| compound | space group | case | functional | remark | result |
|---|---|---|---|---|---|
| ordered PtS₀.₂₅Se₁.₂₅Te₀.₅ | No. 156 | Cl_{Se} (site 1 of 5), 1 in 15 | PET-OMat-S (machine-learned potential) | doubtful: it includes the strain energy of another functional's geometry | substitution energy 0.25 eV |
| Al₄NP₃ | No. 160 | Sb_{P} (site 3 of 3), 1 in 12 | LDA | - | theoretical gap between filled and empty levels 0.000 eV |